Within DFT-r2SCAN, tantalum nitride (P-6m2) (WC-type, uniaxial compression along [0001], other stress components relaxed) is found to have a min. phonon freq. (16% compressive strain, small-supercell q-points, excl. Γ acoustic modes, imaginary if < 0) of 2.51 THz and a min. phonon freq. (20% compressive strain, small-supercell q-points, excl. Γ acoustic modes, imaginary if < 0) of -0.85 THz. molybdenum (Im-3m) (constant hydrostatic P = −2 GPa, (112)[-1-11] shear, other σij relaxed, stress and strain referenced to the state under P alone) was studied in DFT-r2SCAN, where its lowest phonon frequency at 15.8% shear strain (small-supercell wavevectors, translational modes excluded, negative if imaginary) equals 2.48 THz. Within DFT-r2SCAN, TiN (Fm-3m) (under a constant hydrostatic tension of 2 GPa, in shear on (110) along [1-10], other stresses relaxed, stress and strain counted from the hydrostatic state) (remark: past the first instability in r2SCAN) is found to have a lowest phonon frequency at 14% shear strain (small-supercell wavevectors, translational modes excluded, negative if imaginary) of -2.36 THz and a lowest phonon frequency at 17.5% shear strain (small-supercell wavevectors, translational modes excluded, negative if imaginary) of -6.63 THz. Within DFT-r2SCAN, iridium (Fm-3m) ([210] tensile deformation with full transverse and shear relaxation) is found to have a lowest phonon frequency at 5% tensile strain (small-supercell wavevectors, translational modes excluded, negative if imaginary) of 2.34 THz and a lowest phonon frequency at 7.5% tensile strain (small-supercell wavevectors, translational modes excluded, negative if imaginary) of 1.23 THz.